Calculations on PbSiCS (R3m) with PBEsol+D3 yield a minimum optical phonon frequency ω_min at the Γ point (imaginary modes negative) of 82.64 cm⁻¹.